First-principles data

Formula	Space group	Case	Method	Remark	Substitution energy [eV]
SnO₂	-	Sb-for-Sn substitution (SbSn) in a sheet, 1 out of 12	r²SCAN+D3(BJ)	doubtful: it includes the strain energy of another functional's geometry	1.92
Ta₂NbWS₈	Pmm2	As-for-S substitution (AsS) (site 4 of 4), 1 out of 32	r²SCAN+D3(BJ)+SOC	doubtful: it includes the strain energy of another functional's geometry	2.45
Pt2AgSe4	I41/amd	Ir substituting for Pt, 1 in 8	MS-PBEl	doubtful: it includes the strain energy of another functional's geometry	-0.20
Hf₂MoFe₃	R-3m	W-for-Mo substitution (WMo), 1 out of 4	HSE06	not the ground state; doubtful: it includes the strain energy of another functional's geometry	0.11
Ba₅Bi₃	P6₃/mcm	La-for-Ba substitution (LaBa) (14-fold site), 1 out of 20	r2SCAN	-	0.77
Ti₄SnC₂P	P-6m2	Sc-for-Ti substitution (ScTi) (site 2 of 2), 1 out of 16	r²SCAN+SOC	doubtful: it includes the strain energy of another functional's geometry	0.20
Ti₅NbC₃N₃	P3m1	F-for-N substitution (FN) (site 3 of 3), 1 out of 12	SevenNet-l3i5 (machine-learned potential)	-	-0.82
Nb₂FeB₂	P4/mbm	Ru-for-Fe substitution (RuFe), 1 out of 6	MACE-MPA-0 (machine-learned potential)	-	-0.16
TeSe₂	-	S-for-Se substitution (SSe) in a sheet, 1 out of 24	r2SCAN	doubtful: it includes the strain energy of another functional's geometry	0.11
TiNi₂Si₃	I4/mmm	Cu-for-Ni substitution (CuNi) (5-fold site), 1 out of 16	MACE-MPA-0 (machine-learned potential)	-	1.52
In₂BAs₃	P3m1	Cd-for-In substitution (CdIn) (site 4 of 4), 1 out of 16	r²SCAN+rVV10	doubtful	0.59
LT-TiPtGe	-	Mg-for-Ti substitution (MgTi), 1 out of 8	MACE-MPA-0 (machine-learned potential)	-	1.09
Ti₂MnFePt₂Al₂	P-4m2	Co-for-Fe substitution (CoFe), 1 out of 4	PBEsol	-	-0.12
ordered Mg₀.₂₅Zn₀.₇₅S₀.₅Se₀.₅	P3m1	Ga-for-Zn substitution (GaZn) (site 4 of 6), 1 out of 18	optPBE-vdW	doubtful: it includes the strain energy of another functional's geometry	1.25
sulvanite-type Cu₃VSe₄	-	Ni-for-Cu substitution (Ni_Cu), 1 out of 12	r2SCAN	-	0.34
Cs₃Ag₃P₂	R-3m	Mg-for-Ag substitution (MgAg), 1 out of 12	BEEF-vdW	doubtful: it includes the strain energy of another functional's geometry	0.63
Cd3ZnS4	P3m1	Ga substituting for Zn (site 1 of 2), 1 in 6	HSE06	doubtful: it includes the strain energy of another functional's geometry	1.58
TiTaNbRh	F-43m	Mo substituting for Ta, 1 in 8	PBEsol	-	0.27
LaSF	P-6m2	Se-for-F substitution (SeF), 1 out of 18	SevenNet-l3i5 (machine-learned potential)	-	6.48
Cd₂HgSeTe₂	P3m1	Cl-for-Se substitution (ClSe) (site 1 of 2), 1 out of 6	PBEsol	-	0.22
Ca₂CdAsSb	Cmc2₁	Cu-for-Cd substitution (CuCd), 1 out of 6	r²SCAN+D3(BJ)	doubtful	0.93
MoSi2-type Ti₂Pd	I4/mmm	Ir-for-Ti substitution (IrTi), 1 out of 18	PBEsol	-	-0.08
Cs₂Ag₂HfSe₄	C222	Nb-for-Hf substitution (NbHf), 1 out of 4	TM	doubtful: it includes the strain energy of another functional's geometry	2.35
HfZr3N2	Cmmm	Sn substituting for Hf, 1 in 4	PET-OMat-S (machine-learned potential)	-	2.76
CdRh₂O₄	I4₁/amd	Pt-for-Rh substitution (PtRh), 1 out of 8	HSE06	doubtful: it includes the strain energy of another functional's geometry	2.87
In2Al2BAs5	R3m	Ge substituting for In (site 2 of 2), 1 in 8	mBEEF	doubtful: it includes the strain energy of another functional's geometry	0.88
MgTiZn	P4/nmm	Cu-for-Mg substitution (CuMg), 1 out of 8	PET-OMat-S (machine-learned potential)	-	0.09
Ba₂MgPtO₆	Fm-3m	Zn-for-Mg substitution (ZnMg), 1 out of 4	PET-OMat-S (machine-learned potential)	-	3.08
Mg₂Ni₃In₃	P6₃/mcm	Cd-for-In substitution (CdIn), 1 out of 12	r2SCAN	-	0.54
IrPd₃Ge₂Si₂	Pm	Bi-for-Ge substitution (BiGe) (site 1 of 2), 1 out of 8	PBEsol	-	1.65
perovskite RbCaH₃	-	Sr-for-Ca substitution (SrCa), 1 out of 8	BLYP	-	0.34
Pt₂Si₃	P6₃/mmc	Ge-for-Pt substitution (GePt), 1 out of 12	HSE06	doubtful	2.84